Calculated properties

Within PBEsol on r²SCAN geometries, beryllium incorporated on the nitrogen sublattice in Ta4N5 in #87 (most stable of the symmetry-inequivalent sites, chemical-potential limits from the pure elements or the onset of spontaneous vacancies, other compounds neglected) (remark: not checked against measurements) is found to have a dissolution energy of Be from bulk Be (Ta-rich) of 0.94 eV and a dissolution energy of Be from bulk Be (N-rich) of 3.21 eV.
Phosphorus trapped by the silicon vacancy in ZrSi2 (zirconium disilicide) in #63 (energetically most favorable Si site, P adjacent to 2 Si and 6 Zr, including the cost of creating the vacancy, relative to gas-phase P2 and elemental Si) was studied in PBEsol on rescaled r²SCAN geometries (remark: not checked against measurements), where its energy of solution ΔE_sol (ZPE not included) equals -1.16 eV and its solution energy including r2SCAN zero-point energy equals -1.13 eV.
Within PBEsol on r²SCAN geometries, manganese incorporated on the nitrogen sublattice in Ti2AlN in #194 (remark: not checked against measurements) is found to have an E_sol(Mn) vs. bulk Mn and N2 of 7.99 eV.
In on Ni's site in Ni2Al3 in P-3m1 (rich limits set by the pure elements or spontaneous vacancies, ignoring other compounds) was studied in optB86b-vdW on r²SCAN geometries (remark: not checked against measurements), where its dissolution energy of In from bulk In (Ni-rich) equals 2.92 eV and its dissolution energy of In from bulk In (Al-rich) equals 1.38 eV.
Boron at an interstitial site in Ti2N (dititanium nitride) in #136 (ground-state site, B source: B2H6, by-product: H2) was studied in r²SCAN+rVV10 on rescaled r²SCAN geometries (remark: not checked against measurements), where its energy of solution ΔE_sol (ZPE not included) equals 0.58 eV and its solution energy including r2SCAN zero-point energy equals 0.25 eV.
Carbon trapped by the molybdenum vacancy in MoP (molybdenum phosphide) in #187 (C neighbouring 3 P and 1 Mo, vacancy creation included, C from CH4 precursor giving off H2, Mo removed to its elemental phase) was studied in r²SCAN+rVV10 on rescaled r²SCAN geometries (remark: not checked against measurements), where its energy of solution ΔE_sol (ZPE not included) equals 5.78 eV and its solution energy including r2SCAN zero-point energy equals 5.24 eV.
an additional niobium atom in the amorphous Ru80P20 matrix (atom relaxed after insertion at the largest voids, unweighted mean over sites) was studied in RPBE on r²SCAN geometries (remark: not checked against measurements; a learned potential made the glass), where its heat of solution relative to bulk Nb equals -0.35 eV.
Within DFT (r2SCAN), Co on Si's site in TiSi2 in Cmcm (the lowest of the inequivalent sites, rich limits set by the pure elements or spontaneous vacancies, ignoring other compounds) (remark: not checked against measurements) is found to have a dissolution energy of Co from bulk Co (Ti-rich) of -0.67 eV and a dissolution energy of Co from bulk Co (Si-rich) of 0.03 eV.
Magnesium incorporated on the tantalum sublattice in Ta2C (tantalum hemicarbide) in #164 was studied in RPBE on r²SCAN geometries (remark: not checked against measurements), where its dissolution energy of Mg with elemental bulk Mg and Ta as reference states equals 2.33 eV.
Interstitial Ti in Mo3Si in Pm-3n was studied in PBEsol on r²SCAN geometries (remark: not checked against measurements; it pushes an atom of Mo off its site), where its dissolution energy of Ti, referenced to bulk Ti equals 6.57 eV.